Formula, Space group, Method, Splitting of the top two valence bands [eV]
trigonal PdBaSeO6, "P312, No. 149", DFT-r2SCAN, 0.25
monoclinic TmAgRbCl5, "C2/c, No. 15", r2SCAN+rVV10, 0.10
trigonal Cd2SrF6, "P-31m, No. 162", DFT-r2SCAN, 0.00
rhombohedral TaBiCa2O6, "R-3, No. 148", DFT-r2SCAN, 1.47
monoclinic SrS4O13, "C2/c, No. 15", DFT-r2SCAN, 0.00
CaIn2F6, C2/c, DFT-r2SCAN, 0.48
cubic perovskite AlLaO3, -, DFT-r2SCAN, 0.00
orthorhombic CaErO4B, "Pnma, No. 62", DFT-r2SCAN, 0.00
triclinic C22H26N4O2S2, "P-1, No. 2", r2SCAN+rVV10, 0.22
monoclinic Sn2BiNaBr8, "P2/m, No. 10", r2SCAN+rVV10, 0.40
hexagonal Al3BC, "P63/mmc, No. 194", DFT-r2SCAN, 0.00
CaInF5, C2/c, DFT-r2SCAN, 0.00